1. FeLaNaO6Ta (space group F-43m), external pressure of 9 GPa: PBEsol computed E_gap 0.00 eV
2. AgCuO (space group Cmme), +1% strain applied along the [001] axis: PBEsol lowest q = 0 optical phonon frequency ν_opt (minus sign if imaginary) 33.81 cm-1
3. Al2BaHfO6 (space group I-42m): MACE-MPA-0 (machine-learned potential) lowest q = 0 optical phonon frequency ν_opt (minus sign if imaginary) -217.6 cm-1
4. FeMnNi3Pd3 (space group P4mm): PBE volume 13.1 Å^3/atom
5. FeCoNi2 (space group R-3m), -1% biaxial strain in the (0001) plane: PBEsol volume 10.4 Å^3/atom
6. GeN2OSi (space group Cc), +1.5% equibiaxial strain in (001): PBE electron band mass 0.41 m_e
7. BaCaO6Ti2 (space group P4/mmm), +2% strain applied along the [001] axis: PBE electron band mass 0.60 m_e
8. MoN2W (space group P-3m1): SevenNet-0 (machine-learned potential) lowest q = 0 optical phonon frequency ν_opt (minus sign if imaginary) 74.09 cm-1
9. CdPbSSe (space group R3m), -2% strain applied along the [0001] axis: revTPSS computed min. direct gap 0.921 eV
10. MoNaO2 (space group R-3m), +2.4% equibiaxial strain in (0001): PBE average DOS within approximately ±0.2 eV of the Fermi level 0.309 states/eV per atom, mean Fermi speed 5.903 10⁵ m/s, E(ε) − E(0) 12.67 meV per atom, mean biaxial stress (tension positive) 7.515 GPa
11. ZrNbN2 (space group P4/mmm), -1.2% biaxial strain in the (110) plane: PBE (remark: without LO-TO splitting) ω_max(Γ) 548 cm-1
12. GeS, sheet, +0.5% biaxial strain in its plane: HSE06@PBE computed E_gap 2.50 eV
13. AgGaMnNi (space group P4mm): LAK average DOS within approximately ±0.2 eV of the Fermi level 0.512 states/eV per atom, mean Fermi speed 4.442 10⁵ m/s, spin polarization P close to the Fermi level -31.33 %, largest on-site spin moment 3.849 μB
14. Co8Ge3Si (space group Pmm2): PBEsol average DOS within approximately ±0.4 eV of the Fermi level 1.246 states/eV per atom
15. InGa3N4 (space group Amm2): SevenNet-0 (machine-learned potential) (remark: without LO-TO splitting) ω_max(Γ) 656 cm-1
16. B2 MnNi (space group Pm-3m): LDA (remark: not the ground state) average DOS within approximately ±0.4 eV of the Fermi level 1.047 states/eV per atom, largest on-site spin moment 2.774 μB